Simulation summary

formula  symmetry  case  theory  remark  result  experiment
BiSbI₆  -  atomically thin sheet, uniaxial Δa/a_0 = -1%, with a the shortest lattice vector  DFT-PBE  -  electron affinity 4.01 eV  -
rutile GeO2  P42/mnm  +1% biaxial strain in the (100) plane  DFT-PBE  -  lattice constant c 2.937 Å; density 5.885 g/cm³; mean distance to the nearest neighbour 1.911 Å; shortest distance from O to its first shell of neighbours 1.911 Å; longest distance from O to its first shell of neighbours 1.948 Å; strain normal to the (100) plane -1.092 %  unstrained GeO2 (argutite (tetragonal), P42/mnm): a = 4.395, c = 2.852 Å; unstrained GeO2 (rutile structure, P42/mnm): density 6.279 g/cm³ (298 K)
BiBa₄Sb  I4mm  -  DFT-PBEsol  -  volume 41.9 Å³ per atom  -
SrMnNO2  P4/mmm  -  AM05  -  formation energy -1.64 eV per atom  -
cesium bromide (CsBr)  Pm3̄m  constrained to the TlBr lattice  DFT-HSE06  -  calculated smallest direct gap 5.771 eV  unstrained CsBr (CsCl type, Pm-3m): band gap 7.3 eV (mostly low-temperature values)
AlGa₂N₃  C2/m  -  DFT-r2SCAN  -  volume 9.0 Å³ per atom  -
WNb  Cmmm  on the lattice of TaNb  DFT-PBEsol  -  transverse speed of sound in a polycrystal 2.145 km/s; elastic Debye temperature 276.2 K  -
MoW₂Te₂SSe₃  -  atomically thin sheet, in-plane ε_xx = ε_yy = -1.5%  DFT-PBE  doubtful  electron affinity 3.45 eV  -
PbHgLi₂  P6₃/mmc  -  WC  doubtful  density of states within about 0.2 eV of the Fermi level 0.118 states/eV per atom  -
Pb2BiNbO6  Pmm2  -  r²SCAN+rVV10  -  volume 16.5 Å³ per atom  -
VTiC₂  P4/mmm  -  PET-OMAD-S (machine-learned potential)  -  formation energy -0.74 eV per atom  -
HfNbO4  Pc  on the lattice of HfVO4  RPBE  doubtful: the average over energy may be far from the value at the Fermi level itself, and can even change the other way  density of states within about 0.4 eV of the Fermi level 0.461 states/eV per atom  -
InAlNa₂Si₄O₁₂  C2  under biaxial strain of +1.2% in the (001) plane  mBJ  -  hole mass (harmonic mean over directions) 3.889 m_e  -
cadmium iodide (CdI₂)  -  atomically thin sheet, in-plane ε_xx = ε_yy = -2%  PW91  -  hole mass (harmonic mean over directions) 0.695 m_e; energy relative to the unstrained cell 4.997 meV/atom; mean in-plane stress, positive in tension -0.735 N/m  -
tin selenide (SnSe)  -  atomically thin sheet  revPBE  without LO-TO splitting  highest zone-center phonon 193 cm⁻¹  -
Cd4MnS5  R3m  -1% biaxial strain in the (0001) plane  PET-OMat-S (machine-learned potential)  -  energy relative to the unstrained cell 1.503 meV/atom; mean in-plane stress, positive in tension -0.954 GPa  -
PdAuAgBi  R-3m  at 20 GPa  PET-MAD-S 1.6 (machine-learned potential)  -  volume 16.9 Å³ per atom  -
Ga4NP2As  R3m  -  GFN1-xTB (tight binding)  -  volume 20.5 Å³ per atom  -
NbCrP  Pnma  -  DFT-PBEsol  -  density of states within about 0.4 eV of the Fermi level 0.805 states/eV per atom; spin polarisation near the Fermi level 17.66 %; largest spin moment on one atom 1.364 μB  -
Ga₂AgAu  Fm3̄m  -  DFT-PBE  -  density of states within about 0.2 eV of the Fermi level 0.354 states/eV per atom; mean Fermi velocity 11.68 10⁵ m/s; elastic constant C11 63.83 GPa; elastic constant C12 74.26 GPa; elastic constant C44 -7.60 GPa  -
SnW₃S₅Se₃  P3m1  -  PBE+D3(BJ)  -  volume 19.3 Å³ per atom  -
Ga₂HgLi₂As  P3m1  constrained to the Li₂InGa₂As lattice  DFT-PBEsol  -  density of states within about 0.2 eV of the Fermi level 0.245 states/eV per atom  -
SnSi₃O₈  Immm  -  PBE0@PBE  -  calculated band gap 6.31 eV  -
ZrSi₄C₃Ge₂  R3m  -  rev-vdW-DF2  -  density 4.452 g/cm³; mean distance to the nearest neighbour 2.108 Å; lattice constant a 3.073 Å; lattice constant c 52.67 Å; mean distance from the Zr site to its first shell of neighbours 2.202 Å  -
Be₂RbBO₃F₂  R32  constrained to the CsBe₂BO₃F₂ lattice  DFT-PBE  -  static dielectric constant 6.4  -
AlB₃N₄  P3m1  under biaxial strain of -1% in the (112̄0) plane  DFT-PBE  -  electron effective mass 0.71 electron masses  -
NbSF₂  P4/mmm  -  SevenNet-l3i5 (machine-learned potential)  -  volume 20.4 Å³ per atom  -
AlScLa₂O₆  P4/mmm  -  DFT-r2SCAN  -  volume 12.1 Å³ per atom  -
GaIn₃N₄  P3m1  under biaxial strain of -2% in the (0001) plane  GFN1-xTB (tight binding)  -  energy relative to the unstrained cell 6.144 meV/atom; mean in-plane stress, positive in tension -3.017 GPa  -
Ru₂SrPbO₆  Fm3̄m  -  DFT-PBEsol  -  density 8.180 g/cm³; mean distance to the nearest neighbour 2.122 Å; lattice constant a 7.838 Å; mean distance from the Pb site to its 12 nearest neighbours 2.771 Å  -
nickel(II) telluride (NiTe)  P6₃/mmc  constrained to the PdTe lattice  DFT (LDA)  -  density of states within about 0.2 eV of the Fermi level 0.740 states/eV per atom; mean Fermi velocity 4.338 10⁵ m/s; largest spin moment on one atom 0.000 μB  -
CuLiF₂  P4/mmm  -  PBEsol+U  -  calculated smallest direct gap 1.861 eV  -